Ti2Ta5 (I4/mmm, No. 139) by DFT-r2SCAN → plasma frequency 4.89 eV, rms Fermi velocity 3.56 ×10⁵ m/s, resistivity times mean free path 7.96 ×10⁻¹⁶ Ω m², lowest plasma frequency 3.27 eV, highest plasma frequency 5.52 eV, resistivity times mean free path along best axis 6.20 ×10⁻¹⁶ Ω m²
LaZr2Rh2 (I4/mmm, No. 139) by DFT-r2SCAN → resistivity times mean free path along worst axis 24.7 ×10⁻¹⁶ Ω m²